Calculated properties

[scalar-relativistic r2SCAN] He + Ni system (two neutral atoms in free space), zero of energy at infinitely separated atoms, lowest electronic state obtained (remark: not checked against measurements): interaction potential at an internuclear distance of 0.25 Å = 762.9 eV, interaction potential at an internuclear distance of 0.3 Å = 490.8 eV, interaction potential at an internuclear distance of 0.35 Å = 327.5 eV, interaction potential at an internuclear distance of 0.4 Å = 226.1 eV, interaction potential at an internuclear distance of 0.45 Å = 160.9 eV, interaction potential at an internuclear distance of 0.5 Å = 117.5 eV